Formula  System  Functional  Remark  Ir 4f7/2 BE (vs. EF, one-point calibration to experiment) [eV]  ΔEB(Ir 4f7/2) relative to the substrate line [eV]
pristine Ir(111)  surface Ir atom (bonded to 9 Ir, and to Mo of the adsorbate; level with the adsorbate-free surface's top heavy atom) beside intact adsorbed MoCl5, coverage 0.98 × 10¹⁴ cm⁻²  PBEsol ΔSCF on r2SCAN+rVV10 geometries  its lab check passed, but had no case like this; may be in another magnetic state  60.51  -0.30